Simulation summary

amorphous InGaZnO4 of low density (5.53 g/cm³), O atom (neighbours Ga at 1.87 Å (which has 4 O), Zn at 1.88 Å (4 O), Ga at 2.07 Å (5 O), Zn at 2.20 Å (4 O)), defect-free, quenched sample 2, 1 eV broadening, energy scale calibrated to ZnO's measured peak by r2SCAN with a full core hole (remark: such values missed their lab check; a learned potential made the glass) -> E_onset (O K-edge, σ = 0.25 Mb) 532.41 eV, O K-edge XAS centroid (528–548 eV) 538.72 eV, E_peak (O K-edge XAS, peak 1 of 2) 536.0 eV, O K-edge NEXAFS peak energy (2nd peak out of 2) 541.1 eV